DFT results

Crystal	Space group	System	Functional	Remark	Result
interstitial B at the Σ5 (310)[001] symmetric tilt grain boundary in bcc Mo	-	0.31 nm² of GB area per B atom, stretched perpendicular to the GB plane at 0 K, in-plane lattice parameters fixed, bicrystal of 52 sites, 5.2 Å minimum width, GBs 13 Å apart, strain measured from the undoped bicrystal length, tension taken as positive	r2SCAN meta-GGA	not fully relaxed	σnn(ε = 15.75%) 21.7 GPa; σnn(ε = 16.5%) 22.0 GPa; σnn(ε = 18%) 21.6 GPa
4H-SiC	P63mc	interstitial W, 4H polytype, charge +2, atom: C with 3 Si at 1.85 to 1.93 Å and 1 W at 2.09 Å, 2.1 Å from the defect	r2SCAN meta-GGA	-	ground-state Bader charge of C -2.32 e; shift in the QTAIM atomic charge of C from its value in the defect-free crystal 0.41 e
clean TiN (100) facet	-	reaction HfCl4 → HfCl3* + Cl* at a full inhibitor layer of butanethiol (bound by BuSH → C4H9S* + ½ H2; 5.6 per nm²), in-plane cell area 1.78 nm², pressure of the gas 10 Pa	transition-state theory on optB88-vdW//r²SCAN+rVV10	not checked against measurements; from a constrained structure, not a true saddle; other bonds change too; the inhibitors move aside, over an unknown barrier; the reference layer relaxed to a lower form; the top may be a constrained point on the way into the layer; with estimated vibrations	log10 of the net turnover frequency in s⁻¹ at 150 °C, neglecting competing reactions -28.3; log10 of the net turnover frequency in s⁻¹ at 250 °C, neglecting competing reactions -23.1; log10 of the net turnover frequency in s⁻¹ at 350 °C, neglecting competing reactions -19.8
(2×2)-O_fcc/Ir(111) at θ_O = 0.25	-	Br atom (bonded to Br) of intact adsorbed Br2, areal coverage of 0.98 per square nanometer	r²SCAN on r²SCAN+rVV10 geometries	at best metastable, as a reacted form is lower	Bader charge on Br in the ground state -0.17 e; net Bader charge of the core-ionized bromine atom, core-hole charge included 0.08 e; adsorbate Bader electron gain in the core-hole state (overstates charge transfer) 0.93
alpha-quartz silicon dioxide	No. 154	Au interstitial defect (Auᵢ), total magnetic moment 1 μB for q = +2 and 0 μB for q = +1	DD-r²SCAN	such barriers missed their lab check, and real ones can be far lower	classical hole trapping barrier from configuration-coordinate potential energy curves, defect charge +1 before capture 0.28 eV; Marcus-theory energy barrier to hole capture, initial charge +1 0.20 eV
Ti(C5Me5)(OMe)3 adsorbed on bare Cu(111)	-	adsorbed without dissociation, 0.67/nm²	r²SCAN+rVV10	-	shortest bond length between an O atom of the adsorbate and an Cu atom of the surface 2.17 Å; largest change in Ti–O bond distance upon adsorption 0.069 Å; largest change in C–O bond distance upon adsorption 0.035 Å; largest change in Ti–C bond distance upon adsorption 0.028 Å
interstitial H in a non-crystalline In-Ga-Zn mixed oxide (In:Ga:Zn = 2:1:1 by moles of metal)	-	mean over 5 sites with 1 In + 1 Zn around the site, Fermi level at the conduction band minimum, against ½H2	HSE06 hybrid DFT	a learned potential made the glass; not checked against measurements	formation energy E_f of the -1 charge state (-1 state restricted to the hydride) 1.33 eV
nickel monosilicide	No. 62	bound S–vacancy pair, with the vacancy on the Ni site,	r2SCAN meta-GGA	not checked against measurements	log10 of the vacancy-to-host-atom ratio at which half of the sulfur is trapped at 100 °C -28.4; log10 of the vacancy-to-host-atom ratio at which half of the sulfur is trapped at 400 °C -15.9; log10 of the vacancy-to-host-atom ratio at which half of the sulfur is trapped at 800 °C -10.1